Within r2SCAN+rVV10, ordered Rb1.5Na0.5Te (space group Ibam) is found to have a number of electrons in occupied 4p states per Rb atom of 6.0, a centre of gravity of the occupied Rb 4p states with respect to the top of the valence band of -11.05 eV, a number of electrons in occupied 5s states per Te atom of 1.8, a centre of gravity of the occupied Te 5s states with respect to the top of the valence band of -8.84 eV, a number of electrons in occupied 5p states per Te atom of 5.3 and a centre of gravity of the occupied Te 5p states with respect to the top of the valence band of -0.45 eV. Rb2GeOSeS (space group C2/m) was studied in DFT-HSE06, where its calculated minimum direct energy gap equals 3.77 eV and its calculated E_g (with SOC) equals 3.53 eV. TiNbPt2 (space group P4/mmm) was studied in DFT-r2SCAN, where its ρλ figure of merit along the worst transport axis equals 8.73 ×10⁻¹⁶ Ω m² and its degree of transport spin polarisation equals 4 %. Ru-99 Mossbauer data on Au2RuF8 (space group P-1) was studied in r2SCAN+rVV10, where its chemical isomer shift of Ru relative to ruthenium metal equals -0.10 mm/s, its e²qQ for Ru equals 0.83 mm/s, its principal EFG component V_zz at the Ru site equals 10.8 ×10²¹ V/m² and its quadrupole asymmetry parameter for ruthenium equals 0.85.